First-principles data

Compound	Symmetry	System	Functional	Result
AsP	P3m1	-	DFT-HSE06	calculated layer band gap 2.54 eV
MnOCl	P21/m	-	DFT-HSE06	calculated layer band gap 2.26 eV
As2O3	P21	layer: kind 1 of 2	r²SCAN+rVV10	calculated layer band gap 4.18 eV; calculated layer least direct gap 4.33 eV
PuSr2Br6	C2/m	-	DFT-HSE06	calculated layer band gap 1.63 eV
HfTe5	Cmcm	-	r²SCAN+rVV10	calculated layer band gap 0.00 eV
La4C2S	R-3m	-	r²SCAN+rVV10	calculated layer band gap 0.00 eV
C8H6Br2CdN4	Cmcm	-	r²SCAN+rVV10	calculated layer band gap 0.75 eV
Ca2SnBr6	P-31m	-	DFT-HSE06	calculated layer band gap 4.24 eV
RhSbSe4	C2/m	-	DFT-HSE06	calculated layer band gap 1.23 eV
PaLiBr4	C2/m	-	DFT-HSE06	calculated layer band gap 0.92 eV
Eu2GeI6	P-31m	-	DFT-HSE06	calculated layer band gap 3.29 eV
Ga2Mg2SeS4	P-3m1	-	DFT-HSE06	calculated layer band gap 1.47 eV
HgBiO2Br	P21/m	-	DFT-HSE06	calculated layer band gap 3.75 eV
ordered Hf0.5Zr0.5Se2	C2/m	-	DFT-HSE06	calculated layer band gap 1.20 eV
AlGaSe3	Cmc21	-	DFT-HSE06	calculated layer band gap 2.90 eV
CeNa2I6	R-3	-	DFT-HSE06	calculated layer band gap 2.06 eV
YbHAt	P4/nmm	-	r²SCAN+rVV10	calculated layer band gap 0.80 eV; calculated layer least direct gap 0.86 eV; calculated layer band gap with spin-orbit coupling 0.41 eV
TaSe2	R3m	layer: kind 2 of 2	r²SCAN+rVV10	calculated layer band gap 0.00 eV
PtMn3O8	R-3m	-	r²SCAN+U+rVV10	calculated layer band gap 1.87 eV; calculated layer least direct gap within one spin 1.88 eV; calculated layer band gap with spin-orbit coupling 1.69 eV
YH2Br	R-3m	-	DFT-HSE06	calculated layer band gap 2.50 eV
SrCaBiI	R-3m	-	DFT-HSE06	calculated layer band gap 2.46 eV
YN3O9	P21/c	-	DFT-HSE06	calculated layer band gap 5.38 eV
C26H26Cd2N4O10	P-1	-	DFT-HSE06	calculated layer band gap 4.47 eV
RhAt3	C2/m	-	DFT-HSE06	calculated layer band gap 1.74 eV